{"compound": "gaseous IrH2", "system": "name: iridium dihydride", "method": "ωB97M-V without VV10//ωB97X-D3(BJ)", "μ_tot [D]": 2.06}
{"compound": "α-cristobalite SiO2(101) surface with 4.9 single silanol groups/nm²", "system": "reaction O-GaMe2* + H → O-GaMe(CH2)* + H2 (hydrogen abstraction by a radical; following O-H* + GaMe3 → O-GaMe2* + CH4; the grafted Ga is bonded to one O and one OH of the surface), simulation box cross-sectional area: 1.63 nm2", "method": "RPBE//r²SCAN+rVV10", "remark": "not checked against measurements", "final-state energy with the by-product desorbed, referenced to the isolated reactants [eV]": -0.14, "reaction energy ΔE from non-interacting reactants to adsorbed products, desorption not included [eV]": -0.10, "desorption energy E_des of the gaseous product [eV]": -0.04}
{"compound": "acid dissociation [Hf(HO2)(OH)3(H2O)2] ⇌ [Hf(O2)(OH)3(H2O)2]⁻ + H⁺ in water", "system": "ligand, in any protonation state: peroxide", "method": "ωB97M-V/SMD//B3LYP-D4 with no outer waters and a literature proton hydration energy", "remark": "this method missed its lab check; the method's mean absolute error on like measurements is 4.1 log units", "acid dissociation constant (pKa) at 25 °C": 5.3, "standard Gibbs free energy change for the reaction at 25 °C [kJ/mol]": 30.0}
{"compound": "monoclinic ZrO2(010) between TiN(001) electrodes with 5.5 more O per nm²", "system": "O atom (bonded to 1 Ti at 1.78 Å and 1 Zr at 2.04 Å with an angle of 149°; 2.0 Å from the defect's centre; 2.0 Å into the monoclinic ZrO2(010) from the electrode's outer plane) at a Ti vacancy (in the electrode's outer plane) in a stack", "method": "r2SCAN", "remark": "one small model of the interface; includes a wider rearrangement of the stack; atoms move off their sites", "ground-state Bader charge of O [e]": -1.19, "on-site electron population difference, core-hole state minus ground state, in bands within ~1 eV of EF": 0.00}